At the RPBE ΔSCF on r²SCAN+rVV10 geometries level, a surface Co atom (bonded to 9 Co, and to Zn of the adsorbate; level with the adsorbate-free surface's top heavy atom; one of 3 alike) beside the adsorbed product of the step ZnEt* → Zn* + Et* (earlier: ZnEt2 dissociates at its bond to Et) on uncovered (0001) face of cobalt (coverage 1.19 × 10¹⁴ cm⁻²) (remark: its lab check passed, but had no case like this; the product may have lower forms; about the mean of a spin-split line) shows a ΔBE(Co 2p3/2) vs. the substrate peak of -0.15 eV. At the r²SCAN+rVV10 level, the reaction Si-H* + Al(acac)3 → Si-Al(acac)2* + Hacac (ligand exchange on a hydrogen-ended surface) on Si(100)-(2×1), with one H on each dimer atom (1.18 nm² cell) (remark: not checked against measurements; crowded by its periodic images) shows an activation energy from the adsorbed state of 2.44 eV, an E(TS) − E(separated reactants) of 1.76 eV and a ΔE‡_rev (adsorbed products → TS) of 0.21 eV. At the HSE06 ΔSCF on r²SCAN+rVV10 geometries level, an N atom (in C8H20N3W; bonded to 2 H and W) of the adsorbed product of the step N-W(NtBu)2(NMe2)* + NH3 → N-W(NtBu)2(NH2)* + HNMe2 (earlier: W(NtBu)2(NMe2)2 binds at N-H and loses NMe2 as HNMe2) on Si3N4(0001) (β phase, NH2: 6.0 nm⁻², NH: 6.0 nm⁻²) (coverage 0.67 × 10¹⁴ cm⁻²) (remark: not checked against measurements; the product may have lower forms) shows a N 1s XPS peak shift in binding energy, referenced to N with 3 bonded H neighbours in NH3 vapour of -2.92 eV. At the r²SCAN with half a core hole level, an O atom (neighbours Zn at 2.04 Å (which has 4 O), Zn at 2.08 Å (4 O), In at 2.19 Å (4 O), In at 2.20 Å (6 O); 2.49 Å from the defect) at an O vacancy (charge +2; the missing O was bonded to 4 In; nearest metals In at 2.4 Å, In at 2.4 Å, In at 2.5 Å, In at 2.7 Å and Zn at 3.0 Å) in amorphous InZnO_x (In/Zn = 1/2) (broadened by 1 eV, energy scale aligned to the experimental peak of ZnO) (remark: such values missed their lab check; a learned potential made the glass; the structure isn't a minimum in HSE06) shows an onset energy of the oxygen K-edge NEXAFS spectrum at the 0.25 Mb level of 531.28 eV, an O K-edge XAS centroid (528–548 eV) of 538.16 eV, a position of the 1st of 2 absorption peaks at the O K edge of 533.9 eV and an energy of the 2nd of 2 peaks in the O K-edge XANES of 538.5 eV. At the RPBE//r²SCAN+rVV10 level, the reaction O-Fe(C5H5)* + H2O → O-Fe(OH)* + CpH (co-reactant's ligand exchange; following O-H* + FeCp2 → O-Fe(C5H5)* + CpH; the grafted Fe is bonded to one O and one OH of the surface) on α-cristobalite SiO2(101) terminated by 4.9 non-geminal single silanol groups per nm² (surface cell area 1.63 nm²) (remark: r2SCAN+rVV10 missed its lab check on barriers) shows an E_act, greatest rise from an energy minimum to a first-order saddle point of 0.82 eV, an apparent barrier referenced to separated reactants of 0.37 eV, a barrier for the back reaction out of an intermediate of 1.09 eV and an overall reaction barrier, maximum energy rise from any state to a subsequent state, including product desorption of 0.93 eV. At the DD-r²SCAN level, Mg(Hf)–H(i) in monoclinic hafnium(IV) oxide (total magnetic moment 1 μB for q = -2 and 0 μB for q = -3, metastable configuration at q = -2) (remark: one charge is never the lowest (negative U); the pair isn't bound at some charges; such values missed their lab check) shows a relaxation energy in charge state -2, from the equilibrium geometry of charge state -3 of 1.91 eV and a relaxation energy in charge state -3, from the equilibrium geometry of charge state -2 of 3.29 eV. According to HSE06, the point defect Pd(Sn) in rutile tin(IV) oxide (charge +1, spin 1/2, about C2v symmetry, nucleus: Sn with 6 O at 2.05 to 2.10 Å, 5.49 Å from the atom with the most spin, mean of 2 alike) (remark: the isotropic part lacks core polarization) has a Fermi contact term of the ¹¹⁹Sn hyperfine interaction of 8.29 MHz and an anisotropic ¹¹⁹Sn hyperfine coupling constant b (A∥ = a + 2b) of 0.56 MHz. At the r²SCAN+rVV10 level, a loss peak (mostly the O-H stretch of OH bonded to Ga) in the infrared difference spectrum (after less before, reacting groups only, field normal to the surface, 20 cm-1 line width) of the step O-H* + HfCl4 → O-HfCl3* + HCl on amorphous InGaZnO4 with 6.9 OH per nm² (1.2 nm² cell) (remark: such values missed their lab check in r2SCAN+rVV10; one small patch, and a learned potential made the glass; the product may have lower forms) shows a harmonic frequency of 3814 cm⁻¹. According to rev-vdW-DF2, the reaction cyclo[CH(CH3)CH2CH2CH2CH2]* → cyclo[C(CH3)CH2CH2CH2CH2]* + H* on Ir(100) (remark: this method missed its lab check) has a reaction barrier measured from the adsorbed reactant of 0.59 eV and an apparent activation energy relative to the gas-phase reactant of -0.24 eV. According to r²SCAN+rVV10//rev-vdW-DF2, SiHI2 adsorbed on Si-terminated IrSi(011) (axes b < a < c) precovered with 19.1 Ir per nm² (1.57 nm² surface supercell) (remark: the same calculation in rev-vdW-DF2 missed its lab check on clean surfaces; the surface itself rearranges; an adsorbed state may be short-lived) has a formation energy referenced to gas-phase HI, SiH4 and H2 of -4.44 eV. According to r2SCAN, the Σ13 (320)[001] symmetric tilt grain boundary in fcc Cu (pulled along its normal at 0 K with the lateral lattice held, 50-site bicrystal 3.6 Å across at its narrowest with boundaries 13 Å apart, 450 eV cutoff, strain counted from the clean bicrystal's length, tension positive) has a normal stress at 0% elongation of -1.1 GPa, a normal stress at 3% elongation of 4.6 GPa, a normal stress at 6% elongation of 9.1 GPa, a normal stress at 9% elongation of 12.8 GPa, a normal stress at 12% elongation of 15.6 GPa and a normal stress at 12.75% elongation of 15.4 GPa. At the r²SCAN+rVV10 level, the band of the wag of NH2 bonded to Ga (4 modes per cell) at the reacting site before the step N-H* + HfCl4 → N-HfCl3* + HCl on GaN(10-10), with one NH2 on each top Ga and one H on each top N (1.0 nm² cell) shows a lowest harmonic normal-mode frequency within the band of 691 cm⁻¹ and a harmonic wavenumber of the highest mode in the band of 706 cm⁻¹. According to r²SCAN-D4/SMD//B3LYP-D4 with no outer waters, the aqueous conversion of [Bi(C2H7NO)(OH)(H2O)3]²⁺ (pentagonal pyramidal, singlet, ligand bound by 1 alcohol OH and 1 amine N, protonated at coordinated alcohol O) to [Bi(C2H6NO)(H2O)4]²⁺ (pentagonal pyramidal, singlet, ligand bound by 1 alcohol O and 1 amine N) (balanced by liquid water; ligand, in any protonation state: ethanolamine) (remark: not checked against measurements) has a ΔG°(25 °C) of 0.8 kJ mol⁻¹. According to ωB97X-D3(BJ), an intermediate of the gas-phase silylation Ir(acac)(CO)2 + Si2Cl6 → Ir(SiCl3)(CO)2 + SiCl3OC(CH3)(CHC(CH3)(O)) (singlet, whose only reacting bonds are the old Ir-O and the new Ir-Si, off the path; acac: acetylacetonate) has a r_Si–O (bond formed during the reaction) of 2.98 Å and a Mayer bond order of the new Si–O bond made by the reaction of 0.05. At the RPBE//rev-vdW-DF2 level, the reaction Co(CO)4* → Co(CO)3* + CO* on Si-terminated CoSi2(111) precovered with 2.7 N(CH3)2 per nm² (1.12 nm² cell) shows a reaction barrier measured from the adsorbed reactant of 0.42 eV and an apparent activation energy relative to the gas-phase reactant of 0.42 eV. According to HSE06 ΔSCF on r²SCAN geometries, Sc(Si)–Si(C) in 4H-carborundum (4H polytype, charge +1, on the Si site with 4 C at 1.88 to 1.89 Å and the C site with 4 Si at 1.88 to 1.90 Å, atom: C with 3 Si at 1.83 to 1.84 Å and 1 Sc at 2.14 Å, 2.1 Å from the defect) (remark: such values missed their lab check) has a C 1s binding energy shift with respect to the corresponding site in the pristine bulk of -0.56 eV and a C 1s core-level shift with respect to the site-averaged pristine bulk value of -0.58 eV.